MS0 gives the neutral point defect V_{Se} (next to 2 Cr and 1 Sn) in Sn₂Cr₃Se₈ in C2/m (calculated in a cell of 26 atoms) a near-Fermi-level density of states (DOS, window half-width ≈ 0.4 eV) of 0.190 states/eV per atom, a spin polarisation in the vicinity of the Fermi level of 3.09 %, a net μ_spin per cell of 17.82 Bohr magnetons and a largest local magnetic moment (spin contribution) of 3.216 Bohr magnetons. TM predicts that LaNi₃Cu₂ in P6/mmm has a near-Fermi-level density of states (DOS, window half-width ≈ 0.4 eV) of 0.686 states/eV per atom. MS-B86bl predicts that Nb₆C₃N in R3 has a near-Fermi-level density of states (DOS, window half-width ≈ 0.4 eV) of 0.433 states/eV per atom. optB88-vdW predicts that the neutral point defect Se_{S} (site 2 of 4) in ordered PtS₀.₈SeTe₀.₂ in P3m1 (calculated in a cell of 45 atoms) has a near-Fermi-level density of states (DOS, window half-width ≈ 0.4 eV) of 0.269 states/eV per atom. PBEsol predicts that the neutral point defect V_{Mn} (next to 2 Fe and 10 Mn) in Mn₇Fe in Fm3̄m (calculated in a cell of 32 atoms) (remark: doubtful: the cells may be in different spin or electronic states, so their differences needn't come from the stated change) has a near-Fermi-level density of states (DOS, window half-width ≈ 0.4 eV) of 1.326 states/eV per atom, a spin polarisation in the vicinity of the Fermi level of -6.09 %, a net μ_spin per cell of 0.653 Bohr magnetons and a largest local magnetic moment (spin contribution) of 1.250 Bohr magnetons. HSE06 predicts that LaPtAu3 in Imm2 has a near-Fermi-level density of states (DOS, window half-width ≈ 0.4 eV) of 0.341 states/eV per atom, a G_VRH of 13.69 GPa, a modulus of elasticity (Hill average) of 39.44 GPa, an ω_max(Γ) of the simulation cell of 179.8 cm-1, a ν_VRH of 0.441 and a longitudinal sound speed in the polycrystalline material of 2.983 km/s. r2SCAN predicts that the point defect Y_{La} in LaNiCu₂ in P6₃/mmc (25% Y substitution) has a near-Fermi-level density of states (DOS, window half-width ≈ 0.4 eV) of 0.669 states/eV per atom. r2SCAN gives the point defect Cd_{Al} in Sc₂RuAl₃ in P6₃/mmc (16.7% Cd substitution) (remark: doubtful: the average over energy may be far from the value at the Fermi level itself, and can even change the other way) a near-Fermi-level density of states (DOS, window half-width ≈ 0.4 eV) of 0.599 states/eV per atom. r2SCAN+rVV10 gives Ga substituting for Pt (next to 2 Co, 4 Fe, 2 Ni and 4 Pt) in Fe4Co2Pt5Ni5 in Amm2 (1 in 10) a near-Fermi-level density of states (DOS, window half-width ≈ 0.4 eV) of 0.557 states/eV per atom, a spin polarisation in the vicinity of the Fermi level of -46.79 %, a net μ_spin per cell of 43.13 Bohr magnetons and a largest local magnetic moment (spin contribution) of 3.337 Bohr magnetons. GFN1-xTB (tight binding) predicts that NbW₃S₆Se₂ in Imm2 has a near-Fermi-level density of states (DOS, window half-width ≈ 0.4 eV) of 0.509 states/eV per atom. r2SCAN gives Au₁₂CuIn₃ in P4/mmm a near-Fermi-level density of states (DOS, window half-width ≈ 0.4 eV) of 0.310 states/eV per atom. PBEsol predicts that Ta₂NbCr₅N₄ in P4mm (remark: doubtful) has a near-Fermi-level density of states (DOS, window half-width ≈ 0.4 eV) of 0.410 states/eV per atom, a spin polarisation in the vicinity of the Fermi level of 6.52 % and a largest local magnetic moment (spin contribution) of 1.964 Bohr magnetons. AM05 predicts that the point defect Ge_{Si} in SrZnSi in P6₃/mmc (1 of 8 replaced) has a near-Fermi-level density of states (DOS, window half-width ≈ 0.4 eV) of 0.294 states/eV per atom. HSE12s predicts that MoNi₂Si₃ in Pmc2₁ has a near-Fermi-level density of states (DOS, window half-width ≈ 0.4 eV) of 0.171 states/eV per atom. r2SCAN gives InBiS₂ in R3̄m a near-Fermi-level density of states (DOS, window half-width ≈ 0.4 eV) of 0.146 states/eV per atom. HSE06 predicts that the neutral point defect V_{Co} in Ru₂CoNi₂Al₃ in R3m (calculated in a cell of 32 atoms) has a near-Fermi-level density of states (DOS, window half-width ≈ 0.4 eV) of 0.264 states/eV per atom, a spin polarisation in the vicinity of the Fermi level of -24.87 %, a net μ_spin per cell of 10.37 Bohr magnetons and a largest local magnetic moment (spin contribution) of 2.422 Bohr magnetons. PBEsol gives a neutral Au vacancy (site 2 of 3) in Pd6Au5Al in Immm (24-atom cell) (remark: doubtful: it relaxed to a cell whose proportions differ from the given one's by over 8%) a near-Fermi-level density of states (DOS, window half-width ≈ 0.4 eV) of 0.581 states/eV per atom. PBEsol gives NbRu3Ge2 in P4/mmm a near-Fermi-level density of states (DOS, window half-width ≈ 0.4 eV) of 0.581 states/eV per atom. r2SCAN gives the point defect Pd_{Cu} (site 4 of 5) in SrMgCu₁₀ in Pmmm (1 of 40 replaced) a near-Fermi-level density of states (DOS, window half-width ≈ 0.4 eV) of 0.334 states/eV per atom. rSCAN predicts that Ti3Fe3As2P in P-6 has a near-Fermi-level density of states (DOS, window half-width ≈ 0.4 eV) of 0.711 states/eV per atom. r2SCAN+SOC gives the point defect Sb_{Sn} (next to 4 Sn and 2 Te) in Sn₃Te in P4/mmm (1 of 24 replaced) a near-Fermi-level density of states (DOS, window half-width ≈ 0.4 eV) of 0.421 states/eV per atom. LDA gives the neutral point defect Hᵢ in VWIr₂ in P4/mmm (calculated in a cell of 32 atoms) a near-Fermi-level density of states (DOS, window half-width ≈ 0.4 eV) of 0.757 states/eV per atom. r2SCAN gives the point defect Ti_{V} (site 4 of 7) in V₁₅W in Cmmm (3.33% Ti substitution) a near-Fermi-level density of states (DOS, window half-width ≈ 0.4 eV) of 1.532 states/eV per atom. PBEsol gives YZnSn in P63/mmc a near-Fermi-level density of states (DOS, window half-width ≈ 0.4 eV) of 0.208 states/eV per atom.